DFT results

monoclinic CaP$_{3}$ (#12) | r2SCAN | lowest zone-centre optic mode frequency (negative when imaginary): 66.07 cm-1
cubic Eu$_{2}$FeH$_{6}$ (#225), +1% biaxial strain in the (001) plane, other dimensions held | PBEsol | computed energy gap: 0.00 eV
cubic CrCo$_{2}$Al (#225), +2% biaxial strain in the (001) plane, other dimensions held | r2SCAN | average distance from each atom to its closest neighbor: 2.486 Å | min. Co–1NN distance: 2.486 Å | longest Co–neighbour distance in the first coordination sphere: 2.486 Å
orthorhombic ordered AlP$_{0.75}$As$_{0.25}$ (#38) | TASK | CBM effective mass: 0.30 m_e